First-principles data

Formula & System & Method & Ce–O(carboxyl) distance [Å] & Ce–OH_alcohol distance to the ligand [Å] & Ce–N(amine) bond length [Å] & d$_{min}$(Ce–OH2) [Å] & Greatest cerium–oxygen bond length to an aqua ligand [Å] \\
\hline
[Ce(C$_3$H$_6$NO$_3$)(H$_2$O)$_6$]2+ (solvent: water) & capped square antiprismatic, doublet, ligand bound by 1 alcohol OH, 1 amine N and 1 carboxyl O, protonated at coordinated alcohol O; ligand, in any protonation state: L-serinate & B3LYP-D4/C-PCM with no outer waters & 2.463 & 2.627 & 2.664 & 2.588 & 2.626 \\